First-principles data

the reactant complex of the gas-phase abstraction Mo(N(CH3)2)4 + OH → Mo(CH3NCH2)(N(CH3)2)3 + H2O (in the doublet electronic state) was studied in ωB97M-V//ωB97X-D3(BJ) (remark: not checked against measurements), where its enthalpy minus the summed enthalpies of the isolated reactants, all at 298 K equals -273.9 kJ/mol.

Within PW6B95-D3(BJ)//ωB97X-D3(BJ), the product complex of the gas-phase abstraction TiBr4 + SiH3 → TiBr3 + SiH3Br (doublet) (remark: not checked against measurements) is found to have an enthalpy minus the summed enthalpies of the isolated reactants, all at 298 K of -136.0 kJ/mol.

Within r2SCAN-D4//ωB97X-D3(BJ), an intermediate of the gas-phase reaction HN(CH3)2 + Si(OH)(OSiH3)3 → H2O + Si(OSiH3)3(N(CH3)2) (singlet, whose only reacting bonds are the old H-N and the new Si-N; second reactant: a molecular model of a lone silanol; surface modeled: silica) (remark: not checked against measurements) is found to have an enthalpy minus the summed enthalpies of the isolated reactants, all at 298 K of 79.4 kJ/mol.

Within r2SCAN-D4//ωB97X-D3(BJ), the pre-reactive complex in the gas-phase reaction of MoO2Br2 with Si(CH3)(OSiH3)3 to give MoO2(CH3)Br and SiBr(OSiH3)3 (singlet; second reactant: a molecular model of a methyl; surface modeled: a low-k organosilicate) (remark: not checked against measurements) is found to have an enthalpy minus the summed enthalpies of the isolated reactants, all at 298 K of -25.5 kJ/mol.

Within PBE0-D3(BJ)//ωB97X-D3(BJ), the reactant complex (RC) for the abstraction WOCl4(g) + SiH3(g) → WOCl3(g) + SiH3Cl(g) (in the doublet electronic state) (remark: not checked against measurements; strong spin-orbit coupling is left out) is found to have an enthalpy minus the summed enthalpies of the isolated reactants, all at 298 K of -14.9 kJ/mol.

the product complex of the gas-phase protolysis IrF6 + (CH3)3CNH2 → Ir((CH3)3CNH)F5 + HF (quartet) was studied in ωB97M-V//ωB97X-D3(BJ) (remark: not checked against measurements; strong spin-orbit coupling is left out), where its enthalpy minus the summed enthalpies of the isolated reactants, all at 298 K equals -164.5 kJ/mol.

Within ωB97M-V//ωB97X-D3(BJ), the product complex of the gas-phase protolysis Ru(C2H5)Cp(CO)2 + N2H4 → Ru(NH2NH)(C2H5)(CO)2 + CpH (multiplicity: singlet) (remark: not checked against measurements) is found to have an enthalpy minus the summed enthalpies of the isolated reactants, all at 298 K of 71.7 kJ/mol.

Within PBE0-D3(BJ)//ωB97X-D3(BJ), an intermediate complex in the ligand exchange CuI + Al(CH3)3 → Cu(CH3) + Al(CH3)2I in the gas phase (spin multiplicity 1, containing both the breaking and the forming bonds) (remark: not checked against measurements) is found to have an enthalpy minus the summed enthalpies of the isolated reactants, all at 298 K of -136.9 kJ/mol.

an intermediate complex in the ligand exchange In(CH3)3 + AlH(CH3)2 → InH(CH3)2 + Al(CH3)3 in the gas phase (spin multiplicity 1, containing both the breaking and the forming bonds) was studied in PW6B95-D3(BJ)//ωB97X-D3(BJ) (remark: not checked against measurements), where its enthalpy minus the summed enthalpies of the isolated reactants, all at 298 K equals -104.3 kJ/mol.

the reactant-complex minimum on the gas-phase potential energy surface for the oxidative addition PtCl2(CO) + CH4 → PtH(CH3)Cl2(CO) (multiplicity: singlet) was studied in PBE0-D3(BJ)//ωB97X-D3(BJ) (remark: not checked against measurements), where its enthalpy minus the summed enthalpies of the isolated reactants, all at 298 K equals -50.1 kJ/mol.

the reactant complex of the gas-phase abstraction Ru(PhEt)(chd) + CH3 → Ru(cyclo[CH2CHCHCHCHCH])(PhEt) + CH4 (doublet; PhEt: ethylbenzene, chd: 1,3-cyclohexadiene) was studied in PW6B95-D3(BJ)//ωB97X-D3(BJ) (remark: not checked against measurements), where its enthalpy minus the summed enthalpies of the isolated reactants, all at 298 K equals -5.4 kJ/mol.

Within ωB97M-V//ωB97X-D3(BJ), the reactant adduct in the vapor-phase ligand-exchange step RhCl(CO)2 + Zn(C2H5)2 → Rh(C2H5)(CO)2 + Zn(C2H5)Cl (multiplicity: singlet) (remark: not checked against measurements) is found to have an enthalpy minus the summed enthalpies of the isolated reactants, all at 298 K of -89.7 kJ/mol.

the reactant complex of the gas-phase protolysis AlF3 + HI → AlF2I + HF (singlet) was studied in PBE0-D3(BJ)//ωB97X-D3(BJ) (remark: not checked against measurements), where its enthalpy minus the summed enthalpies of the isolated reactants, all at 298 K equals -45.6 kJ/mol.

the reactant adduct in the vapor-phase ligand-exchange step MoO2I2 + Al(CH3)2Cl → MoO2ClI + Al(CH3)2I (multiplicity: singlet) was studied in r2SCAN-D4//ωB97X-D3(BJ) (remark: not checked against measurements), where its enthalpy minus the summed enthalpies of the isolated reactants, all at 298 K equals -79.7 kJ/mol.

Within PBE0-D3(BJ)//ωB97X-D3(BJ), the reactant complex of the gas-phase reaction MoO2Br2 + SiH3NHSiH3 → MoO2(N(SiH3)2)Br + HBr (singlet; second reactant: a molecular model of an imide bridge; surface modeled: silicon nitride) (remark: not checked against measurements) is found to have an enthalpy minus the summed enthalpies of the isolated reactants, all at 298 K of -35.7 kJ/mol.

Within PBE0-D3(BJ)//ωB97X-D3(BJ), the reactant adduct in the vapor-phase ligand-exchange step MoO2Br2 + Zn(C2H5)2 → MoO2(C2H5)Br + Zn(C2H5)Br (multiplicity: singlet) (remark: not checked against measurements) is found to have an enthalpy minus the summed enthalpies of the isolated reactants, all at 298 K of -22.1 kJ/mol.